{"formula": "ordered SnSe₀.₂₅S₁.₇₅", "sg": "P3m1, no. 156", "case": "two-dimensional structure, 2-layer", "xc": "optB86b-vdW", "remark": "doubtful", "ionization potential (IP) [eV]": 6.58}
{"formula": "zinc-blende CdS", "sg": "F4̄3m, no. 216", "case": "point defect P_S, 1 in every 16 substituted", "xc": "PBEsol", "remark": "doubtful", "substitution energy E_sub [eV]": 2.50}
{"formula": "Ge₂Hf₃Rh₃Si", "sg": "P6̄, no. 174", "xc": "PET-MAD-S 1.6 (machine-learned potential)", "mean atomic volume [Å3/atom]": 16.1}
{"formula": "AgMg(101̄0) surface", "sg": "R3̄m, no. 166", "case": "3.5 Å slab", "xc": "PBEsol", "remark": "doubtful", "DOS near E_F (about ±0.2 eV) [states/eV per atom]": 0.365}
{"formula": "stishovite (SiO2)", "sg": "P42/mnm", "case": "(001) surface, 6.7 Å film", "xc": "r²SCAN", "ionization potential (IP) [eV]": 7.18, "lab value": "SiO2 (amorphous): ionisation energy = 9.4 eV"}
{"formula": "hcp Cd(101̄0) surface", "case": "12.7 Å slab", "xc": "PBEsol", "remark": "doubtful", "DOS near E_F (about ±0.2 eV) [states/eV per atom]": 0.382}
{"formula": "SSeSn", "sg": "C2/m, no. 12", "case": "two-dimensional structure, 2-layer", "xc": "PBE+D3(BJ)", "remark": "doubtful", "effective mass of electrons [m_e]": 0.34}
{"formula": "ordered Mg₀.₅Zn₀.₅O(112̄0) surface", "sg": "P3m1, no. 156", "case": "6.5 Å slab", "xc": "PBEsol", "ionization potential (IP) [eV]": 5.81}
{"formula": "Mg5ZnO6", "sg": "C2/m", "case": "neutral Mg vacancy (site 3 of 3), 24-atom cell, from the pure elements", "xc": "rSCAN", "remark": "doubtful: it includes the strain energy of another functional's geometry", "formation energy [eV]": 9.00}
{"formula": "HgAg3", "sg": "Pm-3m", "case": "(111) surface, 4.7 Å film", "xc": "PBE", "remark": "doubtful: it includes the strain energy of another functional's geometry", "surface energy per unit area [J m-2]": 0.42}
{"formula": "Ga3Al3As3Bi2Sb", "sg": "Cm", "case": "(010) surface, 12.8 Å film", "xc": "LDA", "conduction band minimum below the vacuum level [eV]": 4.11}
{"formula": "HfTaNbC3", "sg": "Imm2", "case": "(010) surface, 6.7 Å film", "xc": "r²SCAN", "mean distance to the closest neighbouring atom [Å]": 2.189, "height difference between the highest and lowest nuclei in the film [Å]": 4.609, "shortest interatomic contact [Å]": 2.089}
{"formula": "HgLa₂PbSi₂(010) surface", "sg": "Imm2, no. 44", "case": "9.1 Å slab", "xc": "PBEsol", "DOS near E_F (about ±0.2 eV) [states/eV per atom]": 0.428}
{"formula": "NbScSi₂(010) surface", "sg": "Pmn2₁, no. 31", "case": "13.9 Å slab", "xc": "PET-OMat-S+D3(BJ) (machine-learned potential)", "surface energy per unit area [J m-2]": 2.17}
{"formula": "CHf₅N₅Zr", "sg": "Cm, no. 8", "xc": "r²SCAN", "mass per unit volume [g/cm3]": 12.56, "mean distance to the closest neighbouring atom [Å]": 2.245, "a [Å]": 14.02, "unit cell dimension b [Å]": 3.214, "c-axis lattice parameter [Å]": 6.426, "conventional unit-cell parameter β [deg]": 103.3}
{"formula": "CdSSeZn(112̄0) surface", "sg": "P3m1, no. 156", "case": "4.1 Å slab", "xc": "PBE", "conduction band minimum below the vacuum level [eV]": 3.61}
{"formula": "InAs", "sg": "P3m1", "case": "neutral In vacancy, 36-atom cell, As-rich", "xc": "r2SCAN+D3(BJ)", "remark": "doubtful: it includes the strain energy of another functional's geometry", "formation energy [eV]": 3.23}
{"formula": "O₁₀Ta₃V", "sg": "Amm2, no. 38", "case": "point defect Mo_Ta (site 3 of 3), 1 in every 9 substituted", "xc": "r²SCAN", "remark": "doubtful", "largest single-site spin moment (m_max) [μ_B]": 0.660}
{"formula": "GaAlSe3", "sg": "Cm", "case": "(010) surface, 7.6 Å film", "xc": "vdW-DF", "computed VBM–CBM gap [eV]": 1.06}
{"formula": "K3Na2Cl5", "sg": "Immm", "xc": "PET-OMat-S+D3(BJ) (machine-learned potential)", "bulk modulus K [GPa]": 21}
{"formula": "AgCuO", "sg": "Cmme", "case": "Pb substituting for Ag, 1 in 8", "xc": "PBE", "a [Å]": 6.081, "unit cell dimension b [Å]": 7.579, "c-axis lattice parameter [Å]": 4.312, "average distance from the dopant site to its 2 nearest neighbors [Å]": 2.465, "relative change in mean atomic volume [%]": 3.400}
{"formula": "Pt3SSe5", "case": "sheet", "xc": "LDA", "remark": "doubtful", "conduction band minimum below the vacuum level [eV]": 4.47}
{"formula": "ordered W₀.₅Mo₀.₅(001) surface", "sg": "Imma, no. 74", "case": "4.5 Å slab", "xc": "PBE", "mean distance to the closest neighbouring atom [Å]": 2.581, "height difference between the highest and lowest nuclei in the film [Å]": 2.127, "shortest interatomic contact [Å]": 2.581}
{"formula": "CSi₉", "sg": "I4̄m2, no. 119", "xc": "PBEsol", "DOS near E_F (about ±0.4 eV) [states/eV per atom]": 0.073}